DFT results

## Ti₃Ga₅ (Pmmm, No. 47)
MACE-MPA-0 (machine-learned potential) results
formation energy: -0.44 eV/atom

## Mg₃TaNb₂N₆ (C2/m, No. 12)
DFT (r2SCAN) results
formation energy: -1.24 eV/atom

## TaCo₂Al (Fm3̄m, No. 225)
BEEF-vdW results
formation energy: -0.47 eV/atom

## monoclinic aluminum niobate (C2/m, No. 12)
SOGGA results
formation energy: -2.87 eV/atom

## PtV₂Si₂ (P4/mbm, No. 127)
MACE-MPA-0 (machine-learned potential) results
formation energy: -0.58 eV/atom

## TiIr2 (Cmmm)
PET-OMat-S (machine-learned potential) results
formation energy: -0.78 eV/atom

## Ti₂CN₄ (P3̄m1, No. 164)
RPA@r²SCAN results
formation energy: -0.79 eV/atom

## Hg₃MgSSe₃ (Pm, No. 6)
DFT-LDA results
formation energy: -0.47 eV/atom

## Pd₅Zn₂Cu (I4/mmm, No. 139)
hybrid DFT (HSE06) results
formation energy: -0.48 eV/atom

## HfTiC (Pmn21)
DFT (r2SCAN) results
formation energy: -0.73 eV/atom

## AsP₇ (P1, No. 1)
r²SCAN+D3(BJ) results
formation energy: 0.01 eV/atom

## Na₃SbS₂Se₂ (Fmm2, No. 42)
DFT (r2SCAN) results
formation energy: -0.92 eV/atom

## Ba2Bi2O5 (P4/mmm)
TM results
formation energy: -2.00 eV/atom

## Ti₃ZnAlIn (I4/mmm, No. 139)
DFT (r2SCAN) results
formation energy: -0.30 eV/atom

## CaGaInS₄ (P4/nbm, No. 125)
AM05 results
remark: doubtful: it includes the strain energy of another functional's geometry
formation energy: -0.94 eV/atom

## YCdCu (I4mm, No. 107)
r²SCAN+SOC results
formation energy: -0.18 eV/atom

## LaScIn₂N₄ (C2/m, No. 12)
r²SCAN+D3(BJ)-ATM results
formation energy: -0.88 eV/atom

## ZnLa2 (P4/mmm)
AM05 results
formation energy: -0.18 eV/atom

## KNaLiSb (R3m, No. 160)
TPSS results
remark: doubtful: it includes the strain energy of another functional's geometry
formation energy: -0.50 eV/atom

## SnSc4Te7 (P-3m1)
DFT (r2SCAN) results
remark: doubtful: it includes the strain energy of another functional's geometry
formation energy: -1.19 eV/atom

## Mg₄Sn₃GeSb₈ (P1, No. 1)
hybrid DFT (HSE06) results
formation energy: -0.18 eV/atom

## Sr₂SeTe (R3m, No. 160)
hybrid DFT (HSE06) results
remark: doubtful: it includes the strain energy of another functional's geometry
formation energy: -2.02 eV/atom

## Na5Sn2 (R-3m)
optB86b-vdW results
formation energy: -0.21 eV/atom

## HfTiIr2Au2Ga2 (P-4m2)
hybrid DFT (HSE06) results
formation energy: -0.55 eV/atom